Computed values

We ran r2SCAN+rVV10//rev-vdW-DF2 on (CH3)2NNH2 adsorbed on Rh(111) precovered with 2.5 Me-amd per nm² (1.57 nm² cell, Me-amd: N,N'-dimethylacetamidinate) (remark: the same calculation in rev-vdW-DF2 missed its lab check on clean surfaces; the slab's lower magnetic state isn't used; the clean surface's cell may differ in width) and found that its change in adsorption energy from the clean surface (positive if weaker) is 0.64 eV. We ran RPBE//rev-vdW-DF2 on MoCp2Cl2 adsorbed on Mo(110) precovered with 9.1 O per nm² (cell cross-section 1.75 nm^2) (remark: the same calculation in rev-vdW-DF2 missed its lab check on clean surfaces; an adsorbed state may be short-lived; it may split as it lands; it binds differently on the clean surface) and found that its change in adsorption energy from the clean surface (positive if weaker) is 0.43 eV. We ran rev-vdW-DF2 on NH2NH adsorbed on Ru(0001) precovered with 1.3 cod per nm² (1.59 nm² cell, cod: 1,5-cyclooctadiene) (remark: this method missed its lab check on clean surfaces; the clean surface's cell may differ in width) and found that its change in adsorption energy from the clean surface (positive if weaker) is 0.34 eV.